Task: estimate the r2SCAN meta-GGA result for SbRuO3 (Pm-3m, No. 221).
Answer: mass density 7.399 g/cc, average nearest-neighbor distance 2.129 Å, unit-cell parameter a 3.932 Å and average nearest-neighbor distance at the 12-coordinate Sb site 2.780 Å

Q: What does DFT (PBEsol) give for cubic HfFe$_{2}$ (Fd$\bar{3}$m, cubic)?
A: The mass density is 11.88 g/cc, the average nearest-neighbor distance is 2.569 Å, the unit-cell parameter a is 6.872 Å and the average nearest-neighbor distance at the 6-coordinate Fe site is 2.429 Å.
Experimentally, it has a = 7.028 Å (C15, 298 K).

Q: What does HSE06 hybrid DFT give for cubic AgRa$_{2}$ReO$_{6}$ (Fm$\bar{3}$m, cubic)?
A: The mass density is 8.933 g/cc, the average nearest-neighbor distance is 2.160 Å, the unit-cell parameter a is 8.555 Å and the average nearest-neighbor distance at the 6-coordinate Ag site is 2.402 Å.

Task: estimate the DFT (PBEsol) result for rhombohedral Li$_{2}$MgHgN$_{2}$ (R3m, rhombohedral).
Answer: mass density 6.351 g/cc, average nearest-neighbor distance 2.175 Å, unit-cell parameter a 3.597 Å, lattice constant c 18.68 Å and average nearest-neighbor distance at the 10-coordinate Hg site 2.506 Å

Q: What does r2SCAN meta-GGA give for orthorhombic Lu$_{4}$Sb$_{3}$Se (Pmm2, orthorhombic)?
A: The mass density is 8.647 g/cc, the average nearest-neighbor distance is 3.003 Å, the unit-cell parameter a is 4.234 Å, the b is 7.078 Å, the lattice constant c is 7.331 Å and the average nearest-neighbor distance at the 6-coordinate Lu site is 3.017 Å.

Q: What does rVV10 give for triclinic C$_{4}$H$_{5}$PO$_{4}$S (P$\bar{1}$, triclinic)?
A: The mass density is 1.683 g/cc, the average nearest-neighbor distance is 1.267 Å, the unit-cell parameter a is 7.135 Å, the b is 7.529 Å, the lattice constant c is 8.305 Å and the mean first-shell distance at the P site is 1.425 Å.

Q: What does r2SCAN meta-GGA give for orthorhombic Hf$_{2}$MgSi$_{2}$ (Immm, orthorhombic)?
A: The mass density is 8.358 g/cc, the average nearest-neighbor distance is 2.581 Å, the unit-cell parameter a is 3.958 Å, the b is 5.586 Å, the lattice constant c is 7.862 Å and the average nearest-neighbor distance at the 4-coordinate Mg site is 2.549 Å.

Q: What does DFT (PBEsol) give for tetragonal ScAgOSe (P4/nmm, tetragonal)?
A: The mass density is 6.373 g/cc, the average nearest-neighbor distance is 2.407 Å, the unit-cell parameter a is 3.752 Å, the lattice constant c is 9.175 Å and the average nearest-neighbor distance at the 4-coordinate Sc site is 2.111 Å.

Task: estimate the r2SCAN+D3(BJ) result for P (Pm-3m).
Answer: mass density 3.649 g/cc, average nearest-neighbor distance 2.416 Å, unit-cell parameter a 2.416 Å and mean first-shell distance at the P site 2.416 Å
In the lab, P (phase not stated) shows a density of 1.82 g/cm³ (300 K).

Q: What does DFT (PBEsol) give for CsRbCu2SbP (P-3m1)?
A: The mass density is 4.873 g/cc, the average nearest-neighbor distance is 2.813 Å, the unit-cell parameter a is 4.144 Å, the lattice constant c is 22.82 Å and the average nearest-neighbor distance at the 3-coordinate Cu site is 2.393 Å.

Q: What does DFT (PBEsol) give for tetragonal Co$_{2}$AuCuN (P4/mmm, tetragonal) (remark: not the ground state)?
A: The mass density is 11.88 g/cc, the average nearest-neighbor distance is 2.030 Å, the unit-cell parameter a is 3.683 Å, the lattice constant c is 4.046 Å and the average nearest-neighbor distance at the 2-coordinate Co site is 1.841 Å.

Q: What does HSE06+D3 give for orthorhombic CBrN (Pmmn, orthorhombic)?
A: The mass density is 2.448 g/cc, the average nearest-neighbor distance is 1.363 Å, the unit-cell parameter a is 4.142 Å, the b is 6.044 Å, the lattice constant c is 5.740 Å and the mean first-shell distance at the Br site is 1.777 Å.
In the lab, it shows a density of 2.015 g/cm³ (293 K).

Q: What does r2SCAN meta-GGA give for Pb3Si (Pmma)?
A: The mass density is 7.560 g/cc, the average nearest-neighbor distance is 2.790 Å, the unit-cell parameter a is 4.607 Å, the b is 4.561 Å, the lattice constant c is 13.58 Å and the average nearest-neighbor distance at the 4-coordinate Pb site is 2.896 Å.

Task: estimate the DFT (PBEsol) result for Ag6AlSn3 (Cm).
Answer: mass density 8.879 g/cc, average nearest-neighbor distance 2.825 Å, unit-cell parameter a 14.81 Å, b 3.090 Å, lattice constant c 8.546 Å and ∠(a, c) of the conventional cell 99.80 degrees

Q: What does r2SCAN meta-GGA give for tetragonal Ni$_{3}$Mo$_{2}$Al (P4/mmm, tetragonal)?
A: The mass density is 8.762 g/cc, the average nearest-neighbor distance is 2.553 Å, the unit-cell parameter a is 2.651 Å, the lattice constant c is 10.65 Å and the average nearest-neighbor distance at the 14-coordinate Ni site is 2.741 Å.

Q: What does r2SCAN+D3(BJ) give for monoclinic C$_{7}$H$_{6}$N$_{2}$S$_{8}$ (C2, monoclinic)?
A: The mass density is 1.916 g/cc, the average nearest-neighbor distance is 1.403 Å, the unit-cell parameter a is 19.69 Å, the b is 6.528 Å, the lattice constant c is 13.96 Å and the ∠(a, c) of the conventional cell is 133.6 degrees.

Task: estimate the HSE06 hybrid DFT result for monoclinic HfSiGe$_{2}$O$_{8}$ (C2/m, monoclinic) (ordering with C2/m symmetry, 33% of pairs unlike).
Answer: mass density 6.835 g/cc, average nearest-neighbor distance 1.844 Å, unit-cell parameter a 12.60 Å, b 5.808 Å, lattice constant c 8.948 Å and ∠(a, c) of the conventional cell 134.6 degrees

Q: What does DFT (PBEsol) give for orthorhombic In$_{2}$AlNSb$_{2}$ (F222, orthorhombic)?
A: The mass density is 6.691 g/cc, the average nearest-neighbor distance is 2.504 Å, the unit-cell parameter a is 3.351 Å, the b is 6.794 Å, the lattice constant c is 22.42 Å and the average nearest-neighbor distance at the 4-coordinate N site is 2.301 Å.

Q: What does DFT (PBEsol) give for tetragonal Ni$_{5}$Li$_{2}$Sn (I4/mmm, tetragonal)?
A: The mass density is 7.681 g/cc, the average nearest-neighbor distance is 2.425 Å, the unit-cell parameter a is 3.993 Å, the lattice constant c is 11.55 Å and the average nearest-neighbor distance at the 12-coordinate Li site is 2.547 Å.

Q: What does r2SCAN meta-GGA give for tetragonal Au$_{5}$Cu$_{3}$ (I4mm, tetragonal)?
A: The mass density is 15.88 g/cc, the average nearest-neighbor distance is 2.675 Å, the unit-cell parameter a is 4.008 Å and the lattice constant c is 15.30 Å.

Q: What does r2SCAN meta-GGA give for tetragonal LaFeSnN (P4/nmm, tetragonal) (↑↓↑↓ spin stacking of (110) planes)?
A: The mass density is 7.243 g/cc and the average nearest-neighbor distance is 2.312 Å.

Task: estimate the DFT (PBEsol) result for monoclinic Li$_{2}$Se$_{2}$BiPS$_{2}$ (Pm, monoclinic).
Answer: mass density 4.579 g/cc, average nearest-neighbor distance 2.438 Å, unit-cell parameter a 3.986 Å, b 3.812 Å, lattice constant c 34.11 Å and ∠(a, c) of the conventional cell 92.69 degrees

Task: estimate the HSE06 hybrid DFT result for rhombohedral Sn$_{5}$S$_{2}$Se$_{2}$Te (R3m, rhombohedral) (ε$_{biax}$ = -0.8% in the (10$\bar{1}$0) plane) (remark: doubtful: the cells may differ in a second way, such as a distortion that only some of them made, so their differences needn't come from the stated change).
Answer: mass density 5.689 g/cc, average nearest-neighbor distance 2.830 Å, shortest center-to-vertex distance in the S coordination polyhedron 2.752 Å, longest S bond length in the first coordination shell 3.203 Å and lattice strain Δd/d$_{0}$ of the (10$\bar{1}$0) planes 2.276 %

Q: What does HSE06+D3 give for tetragonal carbon dioxide (P4$_{2}$/mnm, tetragonal) (P41212 starting geometry)?
A: The mass density is 1.607 g/cc, the average nearest-neighbor distance is 1.162 Å, the lattice constant c is 4.818 Å and the shortest interatomic distance involving C is 1.162 Å.
Experiment gives CO2 (dry ice, Pa-3) a density of 1.563 g/cm³.

Task: estimate the HSE06 hybrid DFT result for tetragonal Ca$_{2}$HfTiO$_{6}$ (P4/mbm, tetragonal).
Answer: mass density 5.569 g/cc, average nearest-neighbor distance 2.070 Å, unit-cell parameter a 5.502 Å and lattice constant c 7.931 Å

Task: estimate the r2SCAN meta-GGA result for Ba2ZnSeO6 (Fm-3m) (+1.2% uniaxial strain along [001]).
Answer: mass density 6.718 g/cc, average nearest-neighbor distance 2.063 Å, shortest center-to-vertex distance in the O coordination polyhedron 1.834 Å, longest O bond length in the first coordination shell 1.843 Å and average strain perpendicular to the loading direction -0.471 %

Task: estimate the r2SCAN meta-GGA result for cubic NbPt$_{3}$ (Pm$\bar{3}$m, cubic) (-0.75% uniaxial strain parallel to [001]).
Answer: mass density 17.98 g/cc, average nearest-neighbor distance 2.803 Å, shortest center-to-vertex distance in the Nb coordination polyhedron 2.803 Å, longest Nb bond length in the first coordination shell 2.818 Å and average strain perpendicular to the loading direction 0.289 %

Task: estimate the r2SCAN meta-GGA result for trigonal Ta$_{2}$Re$_{7}$ (P$\bar{3}$m1, trigonal).
Answer: mass density 19.92 g/cc, average nearest-neighbor distance 2.670 Å, unit-cell parameter a 4.429 Å, lattice constant c 8.172 Å and average nearest-neighbor distance at the 8-coordinate Ta site 2.700 Å

Task: estimate the DFT (PBEsol) result for HgPbSSe (P2/m) (at 6 GPa).
Answer: mass density 9.606 g/cc, average nearest-neighbor distance 2.760 Å, shortest center-to-vertex distance in the Se coordination polyhedron 2.695 Å and longest Se bond length in the first coordination shell 2.695 Å

Task: estimate the DFT (PBEsol) result for cubic ZnPd$_{2}$In (Fm$\bar{3}$m, cubic).
Answer: mass density 10.52 g/cc, average nearest-neighbor distance 2.721 Å, unit-cell parameter a 6.284 Å and average nearest-neighbor distance at the 8-coordinate Zn site 2.721 Å

Task: estimate the r2SCAN meta-GGA result for tetragonal Ti$_{2}$Mo$_{2}$AgCu$_{5}$ (P4mm, tetragonal).
Answer: mass density 8.414 g/cc, average nearest-neighbor distance 2.588 Å, unit-cell parameter a 3.174 Å, lattice constant c 13.97 Å and mean first-shell distance at the Mo site 2.809 Å

Q: What does r2SCAN meta-GGA give for monoclinic Ba$_{2}$Ag$_{2}$HfS$_{5}$ (C2/m, monoclinic)?
A: The mass density is 5.747 g/cc, the average nearest-neighbor distance is 2.661 Å, the unit-cell parameter a is 13.23 Å, the b is 3.977 Å, the lattice constant c is 10.51 Å and the ∠(a, c) of the conventional cell is 119.9 degrees.